With DFT-PBE, we obtain for Ta4NbC5 (C2/m) a bulk modulus of 319 GPa.
Calculations on the (010) surface plane of Ta2WCN2 (Amm2) (slab thickness = 13.8 Å) with DFT-PBEsol yield a D(E) averaged from about 0.2 eV below to about 0.2 eV above EF of 0.450 states/eV per atom.
Calculations on SnSi2Ge3 (P3m1) with DFT-PBEsol (remark: doubtful) yield a D(E) averaged from about 0.2 eV below to about 0.2 eV above EF of 0.022 states/eV per atom.
Calculations on the (100) surface plane of orthorhombic MgSiN2 (slab thickness = 10.6 Å) with DFT-PBE yield a mean NN distance of 1.790 Å, a distance between the top and bottom atomic planes of the slab of 9.056 Å and a shortest interatomic distance d_min of 1.650 Å.
With vdW-DF-C09, we obtain for the neutral Vac_{Ga} defect in MgZnGa4O8 (F-43m) (28-atom supercell) a net spin magnetization integrated over the cell of 3 Bohr magnetons and a max. atomic spin moment ms of 0.472 Bohr magnetons.
With DFT-PBE, we obtain for Ag substituting for Zn (site 1 of 2) in Zn2HfSnO6 (R3) (25% Ag) a lattice constant a of 5.382 Å, a unit-cell edge length c of 14.48 Å, an average bond length at the dopant site (3 nearest neighbors) of 2.224 Å and a relative change in volume per atom of 2.422 %.
With DFT-PBE, we obtain for the (001) surface plane of MgTiN2 (Pnma) (slab thickness = 3.6 Å) a surface energy γ of 1.30 J/m^2.
With DFT-PBEsol, we obtain for the (110) surface plane of CoNiSi4 (I4_1/amd) (slab thickness = 3.8 Å) a surface energy γ of 1.75 J/m^2.
With SevenNet-l3i5+D3(BJ) (machine-learned potential), we obtain for MgZn2CdO4 (Pm) a bulk modulus of 121 GPa.
With DFT (LDA), we obtain for CaBi2 (Cmcm) (remark: doubtful: it includes the strain energy of another functional's geometry) a ΔHf of -0.61 eV per atom.
Calculations on the (11-20) surface of In2AlAs2Sb (P3m1) (8.6 Å film) with PET-OMAD-S (machine-learned potential) yield a surface energy γ of 0.45 J/m^2.
With DFT (LDA), we obtain for the (001) surface plane of Pd3Ni (C2/c) (slab thickness = 4.4 Å) (remark: doubtful: it includes the strain energy of another functional's geometry) a surface energy γ of 1.92 J/m^2.